First-principles data

Compound	Space group	Method	g(EF) [per eV per atom]
Ta3Rh4Cu	Pmma	r2SCAN meta-GGA	0.58
orthorhombic Hg₂KF₇	Cmmm	r2SCAN meta-GGA	0.27